{"compound": "individual Ne atom on a defect-free, free-standing trigonal prismatic (1H) WS₂ monolayer", "system": "at the transition state for passing through", "method": "r2SCAN+rVV10", "distance along the surface normal from the sheet mid-plane [angstrom]": 0.65, "partial charge on Ne (Bader) [e]": -0.12, "d_min(guest Ne–sheet W) [angstrom]": 2.17, "aperture widening (avg. in-plane shift of nearest atoms away from guest) [angstrom]": 0.26, "greatest distance by which a membrane atom is displaced [angstrom]": 0.31, "ΔE_def of the membrane [eV]": 2.83}
{"compound": "one Al atom on free-standing monolayer 1H-MoS2 with one Mo vacancy", "system": "where it lands", "method": "r2SCAN+rVV10", "remark": "this method missed its lab check", "atom–sheet distance, measured from the sheet's mid-plane [angstrom]": 0.00}
{"compound": "one Fe atom on a free-standing graphene monolayer with a divacancy and 4 substitutional N at its rim", "system": "where it lands", "method": "r2SCAN+rVV10", "remark": "this method missed its lab check", "atom–sheet distance, measured from the sheet's mid-plane [angstrom]": 0.01}
{"compound": "one Kr atom on free-standing monolayer h-BN with a six-atom hole (one ring) whose 6 rim atoms each carry one H", "system": "at the transition state for passing through", "method": "r2SCAN+rVV10", "distance along the surface normal from the sheet mid-plane [angstrom]": 0.18, "lateral separation from the defect centre [angstrom]": 0.04, "partial charge on Kr (Bader) [e]": 0.02, "d_min(guest Kr–sheet H) [angstrom]": 2.24, "d_min(guest Kr–sheet B) [angstrom]": 3.12, "aperture widening (avg. in-plane shift of nearest atoms away from guest) [angstrom]": 0.20}
{"compound": "one Li atom on free-standing pristine monolayer GaS", "system": "where it lands", "method": "r2SCAN+rVV10", "remark": "this method missed its lab check", "atom–sheet distance, measured from the sheet's mid-plane [angstrom]": 3.66}
{"compound": "lone In atom on a substrate-free pristine 1H-TaS₂ single layer", "system": "at the transition state for passing through", "method": "rev-vdW-DF2", "atom–sheet distance, measured from the sheet's mid-plane [angstrom]": 1.91, "atoms-in-molecules (AIM) charge on In [e]": 1.00, "atomic moment of indium by Hirshfeld analysis [Bohr magnetons]": 0.00, "net magnetic moment (spin) [Bohr magnetons]": 0, "shortest In–S distance d_min [angstrom]": 2.34, "shortest In–Ta distance d_min [angstrom]": 3.02}
{"compound": "one Sr atom on free-standing monolayer 1H-MoS2 with a vacancy of one Mo and all its six S neighbours", "system": "at the transition state for passing through", "method": "r2SCAN+rVV10", "atom–sheet distance, measured from the sheet's mid-plane [angstrom]": 0.00, "atoms-in-molecules (AIM) charge on Sr [e]": 1.28, "atomic moment of strontium by Hirshfeld analysis [Bohr magnetons]": 0.23, "net magnetic moment (spin) [Bohr magnetons]": 4, "shortest Sr–Mo distance d_min [angstrom]": 3.09, "energy penalty for distorting the sheet [eV]": 0.15}
{"compound": "lone Cs atom on a substrate-free pristine 1H-MoS₂ single layer", "system": "at the transition state for passing through", "method": "r2SCAN+rVV10", "atom–sheet distance, measured from the sheet's mid-plane [angstrom]": 0.00, "atoms-in-molecules (AIM) charge on Cs [e]": 0.58, "atomic moment of cesium by Hirshfeld analysis [Bohr magnetons]": 0.08, "net magnetic moment (spin) [Bohr magnetons]": 1, "shortest Cs–Mo distance d_min [angstrom]": 2.45, "shortest Cs–S distance d_min [angstrom]": 2.73}
{"compound": "one indium atom on an unsupported 1T-TiS₂ monolayer with two sulfur vacancies, one on each side, at the closest possible distance", "system": "where it lands", "method": "r2SCAN+rVV10", "remark": "this method missed its lab check", "atom–sheet distance, measured from the sheet's mid-plane [angstrom]": 3.23}
{"compound": "one Al atom on free-standing pristine monolayer h-BN, at 2% biaxial tension", "system": "at the transition state for passing through", "method": "r2SCAN+rVV10", "atom–sheet distance, measured from the sheet's mid-plane [angstrom]": 1.28, "atoms-in-molecules (AIM) charge on Al [e]": 1.94, "atomic moment of aluminum by Hirshfeld analysis [Bohr magnetons]": 0.38, "net magnetic moment (spin) [Bohr magnetons]": 1, "shortest Al–N distance d_min [angstrom]": 1.89, "shortest Al–B distance d_min [angstrom]": 2.07}
{"compound": "individual Ne atom on a defect-free, free-standing trigonal prismatic (1H) MoS₂ monolayer", "system": "at the transition state for passing through", "method": "r2SCAN+rVV10", "distance along the surface normal from the sheet mid-plane [angstrom]": 0.53, "partial charge on Ne (Bader) [e]": -0.11, "d_min(guest Ne–sheet Mo) [angstrom]": 2.15, "aperture widening (avg. in-plane shift of nearest atoms away from guest) [angstrom]": 0.25, "greatest distance by which a membrane atom is displaced [angstrom]": 0.31, "ΔE_def of the membrane [eV]": 2.57}
{"compound": "one Cu atom on free-standing graphene with a divacancy whose 4 rim atoms are replaced by O", "system": "where it lands", "method": "r2SCAN+rVV10", "remark": "this method missed its lab check", "atom–sheet distance, measured from the sheet's mid-plane [angstrom]": 2.14}
{"compound": "one Pb atom on free-standing monolayer 1H-WS2 with a vacancy of one W and all its six S neighbours", "system": "where it lands", "method": "r2SCAN+rVV10", "remark": "this method missed its lab check", "atom–sheet distance, measured from the sheet's mid-plane [angstrom]": 0.00}
{"compound": "single Pd adatom on suspended graphene containing a divacancy with its 4 edge atoms alternately replaced by N and O", "system": "where it lands", "method": "r2SCAN+rVV10", "remark": "this method missed its lab check", "atom–sheet distance, measured from the sheet's mid-plane [angstrom]": 1.43}
{"compound": "lone Mg atom on a substrate-free pristine 1H-NbS₂ single layer", "system": "where it lands", "method": "rev-vdW-DF2", "remark": "the same calculation in r2SCAN+rVV10 missed its lab check", "atom–sheet distance, measured from the sheet's mid-plane [angstrom]": 2.83}
{"compound": "one Mo atom on free-standing monolayer 1H-MoSe2 with a vacancy of one Mo and all its six Se neighbours", "system": "where it lands", "method": "r2SCAN+rVV10", "remark": "this method missed its lab check", "atom–sheet distance, measured from the sheet's mid-plane [angstrom]": 0.50}
{"compound": "one Cu atom on free-standing pristine monolayer h-BN, at 2% biaxial tension", "system": "at the transition state for passing through", "method": "r2SCAN+rVV10", "atom–sheet distance, measured from the sheet's mid-plane [angstrom]": 0.07, "atoms-in-molecules (AIM) charge on Cu [e]": 0.48, "atomic moment of copper by Hirshfeld analysis [Bohr magnetons]": 0.22, "net magnetic moment (spin) [Bohr magnetons]": 1, "shortest Cu–N distance d_min [angstrom]": 1.83, "shortest Cu–B distance d_min [angstrom]": 1.86}
{"compound": "single Ni atom on free-standing pristine h-BN monolayer", "system": "at the transition state for passing through", "method": "r2SCAN+rVV10", "atom–sheet distance, measured from the sheet's mid-plane [angstrom]": 0.10, "atoms-in-molecules (AIM) charge on Ni [e]": 0.18, "atomic moment of nickel by Hirshfeld analysis [Bohr magnetons]": 0.00, "net magnetic moment (spin) [Bohr magnetons]": 0, "shortest Ni–N distance d_min [angstrom]": 1.80, "shortest Ni–B distance d_min [angstrom]": 1.81}
{"compound": "one Co atom on free-standing graphene with a Stone-Wales defect", "system": "at the transition state for passing through", "method": "r2SCAN+rVV10", "atom–sheet distance, measured from the sheet's mid-plane [angstrom]": 0.93, "atoms-in-molecules (AIM) charge on Co [e]": 0.72, "atomic moment of cobalt by Hirshfeld analysis [Bohr magnetons]": 0.05, "net magnetic moment (spin) [Bohr magnetons]": 1, "shortest Co–C distance d_min [angstrom]": 1.80, "energy penalty for distorting the sheet [eV]": 6.69}
{"compound": "one Mg atom on substrate-free monolayer 1H-WSe₂ with a W-centred vacancy complex that includes all six Se neighbours, three from each face", "system": "where it lands", "method": "r2SCAN+rVV10", "remark": "this method missed its lab check", "atom–sheet distance, measured from the sheet's mid-plane [angstrom]": 0.01}
{"compound": "single V atom on free-standing graphene with a C monovacancy whose 3 edge atoms are substituted by N", "system": "where it lands", "method": "r2SCAN+rVV10", "remark": "this method missed its lab check", "atom–sheet distance, measured from the sheet's mid-plane [angstrom]": 1.28}
{"compound": "single Mo atom on free-standing graphene with a V_C monovacancy, 6% biaxial tensile strain", "system": "where it lands", "method": "r2SCAN+rVV10", "remark": "this method missed its lab check", "atom–sheet distance, measured from the sheet's mid-plane [angstrom]": 1.03}
{"compound": "Re single atom on freestanding 1H-MoS₂ (monolayer) with a 21.8° tilt grain boundary of 5-7 dislocation cores and Mo-Mo bonds", "system": "where it lands", "method": "r2SCAN+rVV10", "remark": "this method missed its lab check", "atom–sheet distance, measured from the sheet's mid-plane [angstrom]": 1.23}
{"compound": "single Ni adatom on a free-standing pristine 1T-PtS₂ monolayer", "system": "where it lands", "method": "r2SCAN+rVV10", "remark": "this method missed its lab check", "atom–sheet distance, measured from the sheet's mid-plane [angstrom]": 2.40}
{"compound": "one W atom on free-standing graphene with a single C vacancy", "system": "where it lands", "method": "r2SCAN+rVV10", "remark": "this method missed its lab check", "atom–sheet distance, measured from the sheet's mid-plane [angstrom]": 1.41}
{"compound": "Pb single atom + V_S(top) + V_S(bottom), same column, in free-standing 1H-TaS₂ monolayer", "system": "where it lands", "method": "rev-vdW-DF2", "remark": "the same calculation in r2SCAN+rVV10 missed its lab check", "atom–sheet distance, measured from the sheet's mid-plane [angstrom]": 2.73}
{"compound": "single Sr atom on free-standing pristine h-BN monolayer", "system": "at the transition state for passing through", "method": "r2SCAN+rVV10", "atom–sheet distance, measured from the sheet's mid-plane [angstrom]": 0.06, "atoms-in-molecules (AIM) charge on Sr [e]": 1.49, "atomic moment of strontium by Hirshfeld analysis [Bohr magnetons]": 0.10, "net magnetic moment (spin) [Bohr magnetons]": 0, "shortest Sr–N distance d_min [angstrom]": 2.28, "shortest Sr–B distance d_min [angstrom]": 2.39}
{"compound": "one Sb atom on substrate-free monolayer 1H-WSe₂ with a W-centred vacancy complex that includes all six Se neighbours, three from each face", "system": "where it lands", "method": "r2SCAN+rVV10", "remark": "this method missed its lab check", "atom–sheet distance, measured from the sheet's mid-plane [angstrom]": 0.00}
{"compound": "one gold atom on an unsupported, defect-free monolayer of GaS", "system": "where it lands", "method": "r2SCAN+rVV10", "remark": "this method missed its lab check", "atom–sheet distance, measured from the sheet's mid-plane [angstrom]": 4.49}
{"compound": "lone Cs atom on a substrate-free pristine 1H-MoSe₂ single layer", "system": "at the transition state for passing through", "method": "r2SCAN+rVV10", "atom–sheet distance, measured from the sheet's mid-plane [angstrom]": 0.00, "atoms-in-molecules (AIM) charge on Cs [e]": 0.54, "atomic moment of cesium by Hirshfeld analysis [Bohr magnetons]": 0.08, "net magnetic moment (spin) [Bohr magnetons]": 1, "shortest Cs–Mo distance d_min [angstrom]": 2.51, "shortest Cs–Se distance d_min [angstrom]": 2.87}
{"compound": "isolated Ru atom on suspended defect-free graphene, strained 4% biaxially in tension", "system": "where it lands", "method": "r2SCAN+rVV10", "remark": "this method missed its lab check", "atom–sheet distance, measured from the sheet's mid-plane [angstrom]": 1.67}
{"compound": "one Rh atom on suspended single-layer 1H-MoS₂ containing one Mo vacancy", "system": "at its deepest site", "method": "r2SCAN+rVV10", "atom–sheet distance, measured from the sheet's mid-plane [angstrom]": 0.24, "atoms-in-molecules (AIM) charge on Rh [e]": 0.39, "atomic moment of rhodium by Hirshfeld analysis [Bohr magnetons]": 0.12, "net magnetic moment (spin) [Bohr magnetons]": 1, "shortest Rh–S distance d_min [angstrom]": 2.28, "shortest Rh–Mo distance d_min [angstrom]": 2.85}